When GeSiO4 [C2, no. 5] (under biaxial strain of +1.5% in the (001) plane, other dimensions fixed) is calculated with DFT-PBEsol, the calculated minimum direct band gap is 3.866 eV. When NiCu2Al3 [Fmm2] is calculated with DFT-PBE, the calculated electronic band gap is 0.00 eV.